Simulation summary

crystal, case, functional, result
the gas-phase protolysis Rh(CH2CHCH2)3 + HBr → Rh(CH2CHCH2)2Br + CH3CHCH2, -, ωB97X-D3(BJ), distance between the Rh and C atoms of the reacting bond in the first reactant 2.13 Å; Mayer's bond order for the reacting rhodium-carbon bond in the first-listed reactant 1.77; Rh partial charge in the first reactant (Hirshfeld scheme) 0.39 e; length of the reacting H–Br bond in the second reactant 1.42 Å; Mayer bond order (MBO) of the reactive H–Br bond in the second reactant 0.99
intermediate of the gas-phase ligand exchange Rh(MeCp)(chd) + AlCl3 → Rh(chd)Cl + Al(MeCp)Cl2, "singlet, with both the old and the new bonds; chd: 1,3-cyclohexadiene", ωB97X-D3(BJ), Rh–C separation for the bond that undergoes scission in the reaction 2.38 Å; Mayer bond order for the rhodium–carbon bond that undergoes cleavage in the reaction 0.67; Al–Cl separation for the bond that undergoes scission in the reaction 2.18 Å; Mayer bond order for the aluminum–chlorine bond that undergoes cleavage in the reaction 0.82; Rh-Cl bond distance (bond that forms during the reaction) 2.52 Å; Rh-Cl MBO (bond formed on reaction) 0.40